r²SCAN predicts that ordered KAgCdSe₀.₅S₁.₅ [P1, no. 1] (remark: doubtful: the cell and its end members may not have kept one structure) has a formation energy referenced to the P2/c phases of KAgCdSe₂ and KAgCdS₂ of 1.227 meV per atom.

optB88-vdW predicts that KAgCdSeS [P1̄, no. 2] (remark: doubtful: the cell and its end members may not have kept one structure) has a formation energy referenced to the P2/c phases of KAgCdSe₂ and KAgCdS₂ of -0.83 meV per atom.